First-principles data

Q: What does r2SCAN+U+rVV10 give for TiInPbBr$_6$ (P1)?
A: The in-plane electron mass is 6.2 m₀, the electron DOS effective mass is 6.3 m₀, the N$_C$ (300 K) is 4e+20 cm⁻³, the energy separation to the next conduction band of the same spin is 0.01 eV, the spin splitting between the conduction band edges is 0.60 eV and the effective mass of holes is 2.3 m₀.

Task: estimate the r2SCAN+rVV10 result for RhGaSe$_3$ (P2$_1$/m).
Answer: in-plane electron mass 0.81 m₀, electron DOS effective mass 1.7 m₀, N$_C$ (300 K) 5.4e+19 cm⁻³, CB1–CB2 separation 0.40 eV, effective mass of holes 1.2 m₀ and hole mass m$_h$ along the layers 1.5 m₀

Task: estimate the r2SCAN+U+rVV10 result for NiSb$_2$F$_{12}$ (P$\bar{1}$).
Answer: in-plane electron mass 0.73 m₀, electron DOS effective mass 0.73 m₀, N$_C$ (300 K) 1.5e+19 cm⁻³, energy separation to the next conduction band of the same spin 0.30 eV, hole mass m$_h$ along the layers 42 m₀ and DOS effective mass m*$_{DOS}$ (holes) 18 m₀

Task: estimate the r2SCAN+rVV10 result for NaYI4O12 (Cc).
Answer: in-plane electron mass 3.1 m₀, electron DOS effective mass 3.5 m₀, N$_C$ (300 K) 1.6e+20 cm⁻³, CB1–CB2 separation 0.00 eV, effective mass of holes 16 m₀ and hole mass m$_h$ along the layers 11 m₀

Task: estimate the r2SCAN+rVV10 result for TeO$_3$ (C2/m).
Answer: in-plane electron mass 0.41 m₀, electron DOS effective mass 0.46 m₀, N$_C$ (300 K) 7.9e+18 cm⁻³, CB1–CB2 separation 2.81 eV, effective mass of holes 3.8 m₀ and hole mass m$_h$ along the layers 5.0 m₀

Task: estimate the r2SCAN+rVV10 result for LiTeO$_2$Cl (P2$_1$/m).
Answer: in-plane electron mass 0.75 m₀, electron DOS effective mass 2.9 m₀, N$_C$ (300 K) 1.2e+20 cm⁻³, CB1–CB2 separation 0.38 eV, effective mass of holes 1.8 m₀ and hole mass m$_h$ along the layers 1.9 m₀

Task: estimate the r2SCAN+rVV10 result for C8H7BF3K (Pca21).
Answer: in-plane electron mass 2.5 m₀, electron DOS effective mass 3.0 m₀, N$_C$ (300 K) 1.3e+20 cm⁻³, CB1–CB2 separation 0.07 eV, effective mass of holes 30 m₀ and hole mass m$_h$ along the layers 20 m₀

Task: estimate the r2SCAN+U+rVV10 result for MgMn5Cl12 (C2/m).
Answer: in-plane electron mass 1.2 m₀, electron DOS effective mass 4.0 m₀, N$_C$ (300 K) 2e+20 cm⁻³, energy separation to the next conduction band of the same spin 0.04 eV, spin splitting between the conduction band edges 0.27 eV and effective mass of holes 2.9 m₀